Calculated properties

At the DFT (PBEsol) level, a substitutional Mn impurity at the Al site in copper dialuminide (#140) (remark: not checked against measurements) shows a formation energy relative to the most stable Mn site in the extreme Cu-rich limit, where a native defect has zero formation energy of 0.00 eV, a formation energy relative to the most stable Mn site in the extreme Al-rich limit, where a native defect has zero formation energy of 1.18 eV and an E_f − E_f,min for Mn sites at mid-range chemical potentials of 0.52 eV.